First-principles data

According to PBE, trigonal Ni₂MnO₃ (P3̄m1) (on the lattice of CuNi2O3) has a mean distance to the nearest neighbour of 2.085 Å and a mean distance from the Mn site to its 6 nearest neighbours of 2.090 Å.
At the r2SCAN level, tetragonal Ti₃SrBa₂O₉ (P4/mmm) (-4.5% uniaxial strain along [100], other dimensions held) shows a mean distance to the nearest neighbour of 2.097 Å, a shortest distance from O to its first shell of neighbours of 1.896 Å and a longest distance from O to its first shell of neighbours of 2.013 Å.
According to PBEsol, a free-standing 2D crystal of Sn₄S₄Te₃Se (+4% biaxial strain in its plane) has a mean distance to the nearest neighbour of 2.728 Å, a height between the outermost atoms of 3.178 Å, a shortest distance from Se to its first shell of neighbours of 2.722 Å and a longest distance from Se to its first shell of neighbours of 2.722 Å.
At the PBE level, orthorhombic Pd₂CoHf₃Ge₃ (Amm2) (+0.75% shear strain between [010] and [100]) shows a mean distance to the nearest neighbour of 2.564 Å, a shortest distance from Co to its first shell of neighbours of 2.434 Å and a longest distance from Co to its first shell of neighbours of 2.437 Å.
At the PBEsol level, cubic PbCsBr₃ (+3% shear strain between [110] and [001]) shows a mean distance to the nearest neighbour of 3.176 Å, a shortest distance from Cs to its first shell of neighbours of 4.115 Å and a longest distance from Cs to its first shell of neighbours of 4.203 Å.
According to PBEsol, monoclinic Ni₂Pt₂GeSi₃ (Pm) (+1.6% biaxial strain in the (001) plane, other dimensions held) has a mean distance to the nearest neighbour of 2.365 Å, a shortest distance from Ni to its first shell of neighbours of 2.304 Å and a longest distance from Ni to its first shell of neighbours of 2.954 Å.
According to PBEsol, orthorhombic CdYKN₂ (Pmm2) (on the lattice of RbYCdN2) has a mean distance to the nearest neighbour of 2.467 Å and a mean distance from the K site to its 6 nearest neighbours of 3.166 Å.
At the PBEsol level, cubic Fe₄YLa₃O₁₂ (Im3̄m) (on the lattice of La3YAl4O12) shows a mean distance to the nearest neighbour of 2.028 Å and a mean distance from the Fe site to its 6 nearest neighbours of 1.874 Å.
According to PBEsol, cubic Cd₂Sb₂O₇ (Fd3̄m) (on the lattice of Cd2Os2O7) has a mean distance to the nearest neighbour of 2.024 Å and a mean distance from the Sb site to its 6 nearest neighbours of 1.958 Å.
At the PBEsol level, trigonal MgCd₂S₃ (P3m1) (+3.6% biaxial strain in the (0001) plane, other dimensions held) shows a mean distance to the nearest neighbour of 2.536 Å, a shortest distance from Cd to its first shell of neighbours of 2.565 Å and a longest distance from Cd to its first shell of neighbours of 2.581 Å.
At the PBE level, a free-standing 2D crystal of NiO shows a mean distance to the nearest neighbour of 1.916 Å, a height between the outermost atoms of 0.000 Å, a lattice constant a of 2.709 Å and a mean distance from the Ni site to its 4 nearest neighbours of 1.916 Å.
At the rev-vdW-DF2 level, monoclinic Sn₄Se₅Te₃ (Pm) (on the lattice of W4Se5Te3) shows a mean distance to the nearest neighbour of 2.708 Å and a mean distance from the Sn site to its 6 nearest neighbours of 2.929 Å.
According to PBE, a free-standing 2D crystal of MoReS₂Se₂ (+1% biaxial strain in its plane) has a mean distance to the nearest neighbour of 2.440 Å, a height between the outermost atoms of 3.380 Å, a shortest distance from S to its first shell of neighbours of 2.374 Å and a longest distance from S to its first shell of neighbours of 2.484 Å.
At the PBEsol level, MoAg (Cmmm) (+3% uniaxial strain along [100], other dimensions held) shows a mean distance to the nearest neighbour of 2.665 Å, a shortest distance from Ag to its first shell of neighbours of 2.665 Å and a longest distance from Ag to its first shell of neighbours of 3.453 Å.
According to PBEsol, monoclinic VHfSiGe (Pm) (on the lattice of HfTiSiGe) has a mean distance to the nearest neighbour of 2.584 Å and a mean distance from the V site to its 12 nearest neighbours of 2.804 Å.
According to PBEsol, ZnSO4 (Pnma) (+1.6% uniaxial strain along [010], other dimensions held) has a mean distance to the nearest neighbour of 1.567 Å, a shortest distance from S to its first shell of neighbours of 1.476 Å and a longest distance from S to its first shell of neighbours of 1.515 Å.
According to PBEsol, a free-standing 2D crystal of Ga₂AlIn₃Se₆ (+2.4% biaxial strain in its plane) has a mean distance to the nearest neighbour of 2.567 Å, a height between the outermost atoms of 5.015 Å, a shortest distance from Se to its first shell of neighbours of 2.492 Å and a longest distance from Se to its first shell of neighbours of 2.648 Å.
At the LDA level, cubic AlRu₂Mo (Fm3̄m) (on the lattice of MoCo2Al) shows a mean distance to the nearest neighbour of 2.493 Å and a mean distance from the Ru site to its 8 nearest neighbours of 2.493 Å.
At the LDA level, stishovite (SiO2) (P42/mnm) (+1.2% shear strain between [100] and [001]) shows a mean distance to the nearest neighbour of 1.754 Å, a shortest distance from O to its first shell of neighbours of 1.754 Å and a longest distance from O to its first shell of neighbours of 1.798 Å.
According to PBEsol, monoclinic Ga₃InO₆ (Cm) (-2.4% biaxial strain in the (100) plane, other dimensions held) has a mean distance to the nearest neighbour of 1.897 Å, a shortest distance from Ga to its first shell of neighbours of 1.796 Å and a longest distance from Ga to its first shell of neighbours of 2.086 Å.
According to PBE+D3(BJ), TiSTe (P-3m1) (on the lattice of MoSTe) has a mean distance to the nearest neighbour of 2.506 Å and a mean distance from the Ti site to its 6 nearest neighbours of 2.580 Å.
At the r2SCAN+D3(BJ) level, rhombohedral TaSTe (R3m) (on the lattice of ReSTe) shows a mean distance to the nearest neighbour of 2.547 Å and a mean distance from the Ta site to its 3 nearest neighbours of 2.421 Å.
According to PBE, HfNiGe2Si2 (F222) (on the lattice of TiNiGe2Si2) has a mean distance to the nearest neighbour of 2.612 Å and a mean distance from the Hf site to its 10 nearest neighbours of 2.702 Å.
According to PBE, tetragonal RuSrO₃ (I4/mcm) (+3% uniaxial strain along [001], other dimensions held) has a mean distance to the nearest neighbour of 2.137 Å, a shortest distance from O to its first shell of neighbours of 2.004 Å and a longest distance from O to its first shell of neighbours of 2.068 Å.